We ran HSE06 on r2SCAN geometries on an O atom (bonded to 1 In, 1 Ga and 2 Zn; to 2 In and 1 Ga without the defect; 3.25 Å from the defect) at interstitial H (charge -1; as a hydroxyl; nearest metals Zn at 2.4 Å, Ga at 2.4 Å, Ga at 2.8 Å, Ga at 3.4 Å and Ga at 3.6 Å) in amorphous InGaZnO4 quenched at 270 K/ps (remark: such values missed their lab check; a learned potential made the glass; metals trap two of the electrons, and in HSE06 such forms are almost never as stable as charge +1; includes a lasting rearrangement of the glass; the sign means little, as η is near 1) and found that its electric quadrupole coupling constant C_Q of the O-17 nucleus is -4.20 MHz.